CHC(C)O_ads on molybdenum (111) | rev-vdW-DF2 | minimum adsorbate–surface C–Mo distance: 2.10 Å | minimum adsorbate–surface O–Mo distance: 2.17 Å | r$_{max}$(C–C), adsorbate-internal bonds: 1.47 Å | adsorbate C–H bond length: 1.10 Å | adsorbate C–O bond length: 1.39 Å